DFT results

Crystal, Functional, Remark, Result
"CuInTe₂ (103) on an AgAlTe₂ (103) substrate, lattice match 2", r2SCAN+rVV10 with dielectric-dependent hybrid r2SCAN band edges, not checked against measurements, valence band discontinuity ΔEv (positive if higher in the film) 0.68 eV; conduction band discontinuity ΔEc (positive if higher in the film) -0.83 eV
"largely disordered Zr₃Cr gate electrode on ZrO₂, with 4.5 interfacial O atoms per nm²", r2SCAN with HSE06 band edges, a learned potential made the glass; doubtful, p-type Schottky barrier height 4.298 eV
Cmcm ScSi(001) on Pnma YAlO3(001), r2SCAN+rVV10, -, minimum distance across the interface d_min 1.97 Å; potential step due to the interface dipole 0.50 eV
AgInS₂ (110) on a CdSnP₂ (110) substrate, r2SCAN+rVV10 with HSE06 band edges, not checked against measurements, valence band discontinuity ΔEv (positive if higher in the film) -0.47 eV; conduction band discontinuity ΔEc (positive if higher in the film) -0.22 eV
Ba₃W₂O₉ (11-20) on an InI (010) substrate, r2SCAN+rVV10 with HSE06 band edges, -, valence band discontinuity ΔEv (positive if higher in the film) -2.30 eV; conduction band discontinuity ΔEc (positive if higher in the film) 1.20 eV
CuMnAs (001) on Ir₃Si (001), r2SCAN+rVV10, -, ideal work of separation 4.93 J/m^2; minimum distance across the interface d_min 2.53 Å; work function difference (film minus the substrate) -0.42 eV
GeSe (100) on a PbSe (111) substrate, r2SCAN+rVV10 with HSE06 band edges, -, valence band discontinuity ΔEv (positive if higher in the film) -0.73 eV
1L PdSe₂ contacted by Mo (100), r2SCAN+rVV10, the sheet didn't stay whole, unrelaxed work of adhesion 5.271 J/m^2; monolayer–substrate separation 1.594 Å; work function Φ of the contact 3.895 eV; vacuum level change (sheet-covered minus bare surface) 1.178 eV
Cu₃TaS₄ (110) on a Sb₂Se₃ (101) substrate, r2SCAN+rVV10 with HSE06 band edges, -, valence band discontinuity ΔEv (positive if higher in the film) 0.15 eV; conduction band discontinuity ΔEc (positive if higher in the film) 1.65 eV
AuCu3 on ZnSe(001), r2SCAN, -, interfacial energy γ 1.05 J/m^2
tetragonal HfO₂ (101) on a CaMg₂N₂ (0001) substrate, r2SCAN+rVV10 with HSE06 band edges, -, valence band discontinuity ΔEv (positive if higher in the film) -1.76 eV; conduction band discontinuity ΔEc (positive if higher in the film) 1.24 eV
HfW₂ on In₂AsP (110), r2SCAN with HSE06 band edges, this method failed its lab check, n-type Schottky barrier height 0.07 eV; p-type Schottky barrier height 0.68 eV
NbC (100) on CdTe (110), r2SCAN+rVV10, -, minimum distance across the interface d_min 2.47 Å; potential step due to the interface dipole -0.73 eV
LaP (100) on InSb (100), r2SCAN+rVV10, -, ideal work of separation 0.68 J/m^2; minimum distance across the interface d_min 2.64 Å; potential step due to the interface dipole -0.85 eV
Cs₂PbCl₆ (110) on Lu₂Sn₂O₇ (110), r2SCAN+rVV10, -, ideal work of separation 0.52 J/m^2; minimum distance across the interface d_min 2.83 Å; potential step due to the interface dipole -0.20 eV
"Ti₅Si₃ on Si (001), with segregated C", r2SCAN, -, interfacial energy γ 1.00 J/m^2